| Crystal | Case | Functional | Remark | Result |
|---|---|---|---|---|
| Au cluster of 6 atoms on the Si(111) surface, each top Si site bearing a single CH3 | lowest-lying isomer found, unreacted with the support | HSE06+D3(BJ)//r²SCAN+rVV10 | the same calculation in r2SCAN+rVV10 missed its lab check; may include a change of the surface itself | binding energy per atom against isolated adatoms (positive if bound) 1.74 eV |
| Au_6 cluster on the clean Ti-terminated TiN(111) surface | lowest-lying isomer found, unreacted with the support | DFT-PBEsol | the same calculation in r2SCAN+rVV10 missed its lab check; a larger cell may hold a lower, longer shape; the program warned about an electronic state; the slab's magnetism may be an artefact | binding energy per atom against isolated adatoms (positive if bound) 0.10 eV |
| Rh_2 on the (101) surface of α-cristobalite SiO2 bearing 4.9 F atoms per nm² | lowest-lying isomer found, unreacted with the support | DFT-PBEsol | the same calculation in r2SCAN+rVV10 missed its lab check; an atom lies within the surface; rests on an intact structure that is metastable against reacting with the surface; the flat form isn't level | binding energy per atom against isolated adatoms (positive if bound) 0.60 eV; energy to detach one atom as an isolated adatom 1.21 eV |